DFT results

When CaMg5Ta2O2N6 (space group Imm2) is calculated with r2SCAN, for one domain at 0 K, the unsigned longitudinal piezoelectric modulus d in the c direction is 103.9 pC/N.
We ran r2SCAN, for one domain at 0 K on LiCaMgAlS4 (space group Pc) and found that its unsigned longitudinal piezoelectric modulus d in the c direction is 46.9 pC/N.
We ran r2SCAN, for one domain at 0 K on LiHoMgWN₄ (space group Pc) and found that its unsigned longitudinal piezoelectric modulus d in the c direction is 152.5 pC/N.
When Bi24V2O41 (space group P222) is calculated with r2SCAN, for one domain at 0 K, the unsigned longitudinal piezoelectric modulus d in the c direction is 0.0 pC/N.
We ran r2SCAN, for one domain at 0 K on wurtzite LiBr (space group P63mc) and found that its unsigned longitudinal piezoelectric modulus d in the c direction is 16.3 pC/N.
We ran r2SCAN, for one domain at 0 K on wurtzite MgO and found that its unsigned longitudinal piezoelectric modulus d in the c direction is 42.1 pC/N.
We ran r2SCAN, for one domain at 0 K on Ba₄HfTi₃O₁₂ (space group R3m) and found that its unsigned longitudinal piezoelectric modulus d in the c direction is 7.3 pC/N.
When wurtzite MnO is calculated with r2SCAN, for one domain at 0 K, the unsigned longitudinal piezoelectric modulus d in the c direction is 16.4 pC/N.
When α-quartz SiO2 (space group P3221) is calculated with r2SCAN, for one domain at 0 K, the unsigned longitudinal piezoelectric modulus d in the c direction is 0.0 pC/N.
We ran r2SCAN, for one domain at 0 K on RbNa2PO4 (space group Pna21) and found that its unsigned longitudinal piezoelectric modulus d in the c direction is 6.0 pC/N.
We ran PBEsol, for one domain at 0 K on Rb₆BaSnNb₆O₂₁ (space group R3) and found that its unsigned longitudinal piezoelectric modulus d in the c direction is 10.6 pC/N.
We ran r2SCAN+U, for one domain at 0 K on PbBiFeHfO₆ (space group R3) and found that its unsigned longitudinal piezoelectric modulus d in the c direction is 15.5 pC/N.
When ScGaO₃ (space group Pna2₁) is calculated with PBEsol, for one domain at 0 K, the unsigned longitudinal piezoelectric modulus d in the c direction is 1.3 pC/N.
We ran r2SCAN+U, for one domain at 0 K on Bi2FeGaO6 (space group R3) and found that its unsigned longitudinal piezoelectric modulus d in the c direction is 17.8 pC/N.
We ran r2SCAN+rVV10, for one domain at 0 K on BaCdGeS₄ (space group Fdd2) and found that its unsigned longitudinal piezoelectric modulus d in the c direction is 1.1 pC/N.
When Na3SbSeS3 (space group R3c) is calculated with r2SCAN+rVV10, for one domain at 0 K, the unsigned longitudinal piezoelectric modulus d in the c direction is 22.3 pC/N.